Computed values

Task: estimate the rMS-RPBEl result for a Ga substitutional on Al (Ga_Al) in La3Al2 [P4/mbm, no. 127] (25% Ga).
Answer: DOS within ~0.4 eV of E_F 1.180 states/eV per atom

Q: What does DFT-PBEsol give for Ca3V2O8 [C2/m]?
A: The hole effective mass (harmonic mean over directions) is 2.200 m0.

Task: estimate the DFT-PBEsol result for GdPdSb [P63mc, no. 186].
Answer: ΔE_f -1.12 eV/atom

Task: estimate the DFT-r2SCAN result for a (100)-oriented surface of MgLaRhSi2 [I-4m2, no. 119] (8.2 Å film).
Answer: E_surf 1.41 J/m^2

Task: estimate the DFT-r2SCAN result for a Ni substitutional on In (Ni_In) in A15 Nb3In (1 in 8).
Answer: DOS within ~0.4 eV of E_F 1.212 states/eV per atom

Q: What does DFT-HSE06 give for a neutral C interstitial (C_i) in NbRh7 [Fm-3m, no. 225] (32-atom cell, Nb-rich) (remark: doubtful: it includes the strain energy of another functional's geometry)?
A: The formation enthalpy is 0.52 eV.

Task: estimate the DFT-HSE06 result for the (11-20) surface of Mo2CrRuN4 [P3m1] (5.6 Å film).
Answer: DOS within ~0.2 eV of E_F 0.296 states/eV per atom

Task: estimate the PET-OMat-S (machine-learned potential) result for a (100)-oriented surface of Nb8Ge [Fmmm, no. 69] (9.2 Å film).
Answer: E_surf 1.91 J/m^2

Q: What does HSEsol give for a (100)-oriented surface of Ba2As [I4/mmm, no. 139] (9.8 Å film) (remark: doubtful: it includes the strain energy of another functional's geometry)?
A: The E_surf is 0.30 J/m^2.

Q: What does PBEsol+DMFT give for Mo substituting for W (next to 8 Al and 4 Co) in W4CoCuAl10 [P4/mmm] (6.25% Mo)?
A: The largest persistent d-electron local moment in the paramagnet is 1.195 μB and the largest instantaneous d-electron local moment is 1.695 μB.

Task: estimate the DFT-r2SCAN result for a (100)-oriented surface of Cs2MoOBr5 [I4mm, no. 107] (11.2 Å film).
Answer: ionization energy 5.91 eV

Q: What does DFT-PBEsol give for an Ag substitutional on Pd (Ag_Pd) (site 2 of 5) in Pd12AuBi3 [P4/mmm, no. 123] (1 in 24)?
A: The DOS within ~0.4 eV of E_F is 0.556 states/eV per atom.